Simulation summary

[harmonic transition-state theory on r2SCAN+rVV10//rev-vdW-DF2] HCHO* → CH2* + O* step on the (0001) facet of Ru precovered with 1.3 DMBD per nm², 1.59 nm² cell, dmbd: 2,3-dimethylbutadiene (remark: the same calculation in rev-vdW-DF2 missed its lab check on clean surfaces' barriers): log10 k_fwd (s⁻¹) at 200 °C = 3.2, log10 k_fwd (s⁻¹) at 300 °C = 5.0, log10 k_fwd (s⁻¹) at 400 °C = 6.3, log10 of the reverse rate constant in s⁻¹ at 300 °C, per site at unit coverages = -6.7
[harmonic transition-state theory on rev-vdW-DF2] the reaction CH3OH* → CH3* + OH* on Rh(111) precovered with 3.0 CH2CHCH2 per nm², 1.01 nm² cell (remark: this method missed its lab check on clean surfaces' barriers; a lower path, on which other bonds change too, may exist): log10 k_fwd (s⁻¹) at 200 °C = -8.4, log10 k_fwd (s⁻¹) at 300 °C = -4.9, log10 k_fwd (s⁻¹) at 400 °C = -2.4, log10 of the reverse rate constant in s⁻¹ at 300 °C, per site at unit coverages = -5.6, log₁₀ of the reaction probability per gas-surface collision at 300 °C, without blocking by the layer = -15.9